Crystal; Functional; Remark; Result
barium peroxide (110)/copper gallium sulfide (101) stack; r2SCAN+rVV10; -; "work of separation 0.519 J/m²; shortest distance across 1.91 Å; interface dipole -1.64 eV"
dizirconium silicide (211)/PdCoO2 (01-12) stack; r2SCAN+rVV10; -; "work of separation 3.65 J/m²; shortest distance across 1.92 Å; contact potential -0.944 eV"
Pm-3m TmTl(100) on Pm-3m Ni3Si(110), fit 2; r2SCAN+rVV10; -; "work of separation 4.64 J/m²; shortest distance across 2.53 Å; contact potential -1.01 eV"
P63/mmc La(0001) on R-3 ZnSnF6(01-12); r2SCAN+rVV10; this method failed a lab check: work of separation; work of separation 6.61 J/m²